Simulation summary

Task: estimate the DFT-LDA result for gallium at the silicon position (GaSi) in trigonal Co₂AlSi₂ (space group P3̄m1) (1/18 substitution).
Answer: electronic density of states near the Fermi level (within about 0.4 eV) 0.369 states/eV per atom

Q: What does HSEsol give for orthorhombic Ni₅PdSi₃ (space group Amm2)?
A: The electronic density of states near the Fermi level (within about 0.4 eV) is 0.178 states/eV per atom.

Q: What does BEEF-vdW give for Zn2Pt19Ag15 (space group Cm) (far pair)?
A: The electronic density of states near the Fermi level (within about 0.4 eV) is 0.705 states/eV per atom.

Q: What does GGA-PBEsol give for a neutral Al vacancy in RuPtAl2 (space group P4/mmm) (32-atom cell)?
A: The electronic density of states near the Fermi level (within about 0.4 eV) is 0.199 states/eV per atom.

Task: estimate the DFT-LDA result for hexagonal Ni₂Zn₃Sn₂ (space group P6₃/mmc).
Answer: electronic density of states near the Fermi level (within about 0.4 eV) 0.287 states/eV per atom

Task: estimate the r2SCAN meta-GGA result for Fe substituting for Al in Sc2Cu4Ga3Al (space group P-4m2) (1 in 4).
Answer: electronic density of states near the Fermi level (within about 0.4 eV) 0.529 states/eV per atom, electron spin polarization in an energy window around EF -2.85 %, net μ_spin per cell 2.612 μ_B and largest atomic spin magnetic moment 2.991 μ_B

Task: estimate the HSE06 hybrid DFT result for N substituting for S in Sc4S (space group R-3m) (1 in 7).
Answer: electronic density of states near the Fermi level (within about 0.4 eV) 0.925 states/eV per atom

Task: estimate the HSE06 hybrid DFT result for Zr4ZnGa (space group P4/mcc).
Answer: electronic density of states near the Fermi level (within about 0.4 eV) 0.885 states/eV per atom

Task: estimate the DFT-LDA result for cobalt at the iridium position (CoIr) (9-fold site) in tetragonal Ir₅Sn₇ (space group I4mm) (1/15 substitution).
Answer: electronic density of states near the Fermi level (within about 0.4 eV) 0.408 states/eV per atom

Q: What does HSE06 hybrid DFT give for Si substituting for Ga in Hf3GaN2 (space group P63/mmc) (25% Si)?
A: The electronic density of states near the Fermi level (within about 0.4 eV) is 0.257 states/eV per atom.

Q: What does r2SCAN+SOC give for monoclinic Sn₂SSeTe₂ (space group C2/m)?
A: The electronic density of states near the Fermi level (within about 0.4 eV) is 0.233 states/eV per atom.

Task: estimate the DFT-LDA result for tungsten at the titanium position (WTi) (site 1 of 3) in rhombohedral Ti₅C₃Si₂ (space group R3̄m) (1/20 substitution).
Answer: electronic density of states near the Fermi level (within about 0.4 eV) 0.358 states/eV per atom

Task: estimate the GGA-PBEsol result for tetragonal Mg₄Y₅Ag (space group P4/mmm).
Answer: electronic density of states near the Fermi level (within about 0.4 eV) 1.023 states/eV per atom

Task: estimate the HISS result for a neutral Fe vacancy in Mn3FeSi4 (space group R3) (32-atom cell).
Answer: electronic density of states near the Fermi level (within about 0.4 eV) 0.256 states/eV per atom, electron spin polarization in an energy window around EF -22.32 %, net μ_spin per cell 36.39 μ_B and largest atomic spin magnetic moment 3.202 μ_B

Task: estimate the r2SCAN meta-GGA result for selenium at the sulfur position (SeS) (site 2 of 2) in monoclinic Cu₂HgSnS₃Te (space group Cm) (1/12 substitution).
Answer: electronic density of states near the Fermi level (within about 0.4 eV) 0.129 states/eV per atom

Task: estimate the r2SCAN meta-GGA result for antimony at the tin position (SbSn) in cubic Pd₇Sn (space group Fm3̄m) (1/4 substitution).
Answer: electronic density of states near the Fermi level (within about 0.4 eV) 1.076 states/eV per atom

Q: What does GGA-PBEsol give for the neutral hydrogen interstitial (Hᵢ) in tetragonal LaPdIn₄Ga₂ (space group P4/mmm) (periodic cell with 32 atoms)?
A: The electronic density of states near the Fermi level (within about 0.4 eV) is 0.309 states/eV per atom.

Q: What does HSEsol give for monoclinic Ca₃Mg₄Ge₄ (space group C2/m)?
A: The electronic density of states near the Fermi level (within about 0.4 eV) is 0.100 states/eV per atom.

Q: What does r2SCAN meta-GGA give for W substituting for Sc (3-fold site) in Sc4GaN3 (space group P63/mmc) (3.12% W)?
A: The electronic density of states near the Fermi level (within about 0.4 eV) is 0.204 states/eV per atom.

Q: What does r2SCAN+SOC give for palladium at the gold position (PdAu) in beta-Ti₃Au (space group Pm3̄n) (1/16 substitution)?
A: The electronic density of states near the Fermi level (within about 0.4 eV) is 0.993 states/eV per atom.

Q: What does GGA-PBEsol give for CaPtSiGe2 (space group I4mm)?
A: The electronic density of states near the Fermi level (within about 0.4 eV) is 0.309 states/eV per atom.

Q: What does AM05 give for orthorhombic Ta₁₃Mo₃ (space group Amm2)?
A: The electronic density of states near the Fermi level (within about 0.4 eV) is 1.127 states/eV per atom.

Task: estimate the N12 result for Rh2CuAgAl8 (space group P-1) (remark: doubtful).
Answer: electronic density of states near the Fermi level (within about 0.4 eV) 0.272 states/eV per atom

Q: What does r2SCAN meta-GGA give for germanium at the silicon position (GeSi) in hexagonal Sc₂Fe₃Si (space group P6₃/mmc) (1/6 substitution)?
A: The electronic density of states near the Fermi level (within about 0.4 eV) is 0.727 states/eV per atom, the electron spin polarization in an energy window around EF is -38.44 %, the net μ_spin per cell is 31.83 μ_B and the largest atomic spin magnetic moment is 2.417 μ_B.